Simulation summary

Q: What does r²SCAN+U give for a random alloy of Sr2V0.25Ti0.75O4 in I4/mmm?
A: The E_form is -3.3 eV atom⁻¹.

Task: estimate the r²SCAN+rVV10 result for a random mixed crystal of Sn0.879Zr0.121Se2 in P-3m1, trigonal.
Answer: E_form -0.6 eV atom⁻¹

Q: What does r²SCAN+rVV10 give for a random alloy of Pb0.5La0.5Se in Fm-3m (remark: The cell didn't keep the structure that is given, since its atoms moved up to 1.4 Å from their sites, so its values are those of a distorted form)?
A: The E_form is -1.4 eV atom⁻¹.

Task: estimate the r²SCAN+rVV10 result for a random mixed crystal of CuAl0.75Ga0.25Te2 in I-42d, tetragonal.
Answer: E_form -0.4 eV atom⁻¹